DFT results

Crystal	Symmetry	System	Theory	Remark	Result
beta-N<sub>4</sub>Si<sub>3</sub>	P6<sub>3</sub>/m	nitrogen vacancy defect paired with substitutional magnesium on the silicon site, global-minimum configuration found for each charge state	HSE	the supercell may bias an open shell's anisotropy; not checked against measurements	change in defect formation energy at -1.5% volumetric strain under hydrostatic deformation, charge state -2, Fermi level at the VBM 169 meV; change in defect formation energy at +1.5% volumetric strain under hydrostatic deformation, charge state -2, Fermi level at the VBM -184 meV; E<sub>form</sub>(ε<sub>biax</sub> = -2%) − E<sub>form</sub>(ε<sub>biax</sub> = 0), (001) plane, q = -2, E<sub>F</sub> = E<sub>V</sub> 240 meV; E<sub>form</sub>(ε<sub>biax</sub> = +2%) − E<sub>form</sub>(ε<sub>biax</sub> = 0), (001) plane, q = -2, E<sub>F</sub> = E<sub>V</sub> -418 meV; formation energy at -1% strain under [100] uniaxial stress relative to the unstrained crystal, charge state -2, energetically most favourable orientation, Fermi level at the valence band maximum -24 meV; formation energy at +1% strain under [100] uniaxial stress relative to the unstrained crystal, charge state -2, energetically most favourable orientation, Fermi level at the valence band maximum -139 meV
interstitial N<sub>2</sub> in low-density a-InGaZnO<sub>4</sub> (5.24 g/cm³)	-	void-adjacent sites (mean), Fermi energy at the CB minimum, w.r.t. N<sub>2</sub> gas	HSE	a learned potential made the glass; not checked against measurements; without dispersion	formation energy in charge state 0 0.13 eV
loss of one H atom from adsorbed CH<sub>3</sub>CH(CH<sub>3</sub>)NCHCH<sub>3</sub> to the surface, forming CH<sub>3</sub>CH(CH<sub>3</sub>)NCCH<sub>3</sub>* and H*, on Si-terminated CoSi<sub>2</sub>(111)	-	-	r2SCAN+rVV10//rev-vdW-DF2	the same calculation in rev-vdW-DF2 missed its lab check; the barrier may be too low, as DFT didn't follow the whole path	forward activation barrier from the adsorbed reactant 0.43 eV; E<sub>TS</sub> relative to the gas-phase reactant -1.07 eV
Mo (110), bare	-	reaction [C2H5O]* + Mo(PhEt)2 → [C2H5O]Mo(PhEt)* + PhEt (Mo(PhEt)2 = bis(ethylbenzene)molybdenum) at a full inhibitor layer of ethanol (bound by EtOH → C2H5O* + ½ H2; 5.9 per nm²), less one molecule per cell,, A = 1.54 nm², P = 10 Pa	transition-state theory on r2SCAN+rVV10	not checked against measurements; a structure isn't fully relaxed; from a constrained structure, not a true saddle; the reference layer relaxed to a lower form; the separated products may be too high; with estimated vibrations	log10 of net reaction events per site per second at 150 °C, disregarding competing reactions -24.4; log10 of net reaction events per site per second at 250 °C, disregarding competing reactions -20.1; log10 of net reaction events per site per second at 350 °C, disregarding competing reactions -17.2
AsH<sub>3</sub> on the bare cobalt (0001) surface	-	non-dissociative adsorption, θ = 1.19 nm⁻²	vdW-DF2	at best metastable, as a reacted form is lower in r2SCAN+rVV10	d<sub>min</sub>(As_ads-Co_surf) 2.46 Å
the gas-phase insertion BCl3 + SiF2 → BCl2SiClF2	-	-	CCSD(T)//ωB97X-D3(BJ)	the same calculation in ωB97M-V missed its lab check on activation energies	298 K activation enthalpy for the singlet channel measured from the separated-reactant asymptote 20.6 kJ/mol
amorphous In-Ga-Zn oxide (In:Ga:Zn = 1:3:2)	-	In atom (neighbours O at 2.12, 2.15, 2.16, 2.24, 2.29 and 2.32 Å; nearest metal Ga at 3.02 Å; 2.46 Å from the defect) at interstitial H (charge +1; as a hydroxyl; nearest metals Zn at 2.4 Å, In at 2.5 Å, In at 2.8 Å, Ga at 2.9 Å and Zn at 2.9 Å)	HSE06 on r2SCAN geometries	such values missed their lab check, which had only other elements; a learned potential made the glass	QCC C_Q for In-115 185 MHz; EFG asymmetry parameter η 0.87
gas-phase electron-impact dissociative ionization e + SiHI<sub>2</sub> → SiI<sub>2</sub>⁺ + H + 2e	-	-	PBE0-D3(BJ)//ωB97X-D3(BJ)	not checked against measurements	thermodynamic threshold energy at 0 K 10.73 eV
gas-phase reaction SiH2(NHtBu)2 + H2O → SiH(NHtBu)2(OH) + H2	-	-	ωB97M(2)//PBE0-D3(BJ)	-	reaction enthalpy ΔH<sub>r</sub> at T = 298 K -100.6 kJ/mol
removal of one hydrogen atom from an isolated SiH<sub>2</sub>(OSiH<sub>3</sub>) molecule to leave SiH(OSiH<sub>3</sub>)	-	-	r2SCAN-D4//ωB97X-D3(BJ)	not checked against measurements	bond dissociation energy at 0 K 2.69 eV
clean C54-TiSi<sub>2</sub>(001)	-	surface Si atom (bonded to 2 Si and 4 Ti, and to Si of the adsorbate; 0.2 Å below the adsorbate-free surface's top heavy atom) beside intact adsorbed trisilylamine, θ = 0.64 nm⁻²	PBEsol ΔSCF on r2SCAN+rVV10 geometries	its lab check passed, but had no case like this; the thin slab distorts; the surface is metastable, as it has a lower form; at best metastable, as a reacted form is lower; a bond of the surface opens	Si 2p3/2 binding energy (referenced to the Fermi level, calibrated to one measured line) 99.17 eV; Si 2p3/2 binding energy shift relative to the substrate peak 0.01 eV
Mo<sub>2</sub>N	I4<sub>1</sub>/amd	freestanding NW (wire axis ∥ [001], D = 0.48 nm), 12-atom Mo<sub>8</sub>N<sub>4</sub> repeat unit	RPBE on rescaled r2SCAN geometries	-	density of states at the Fermi level 0.738 states/(eV atom)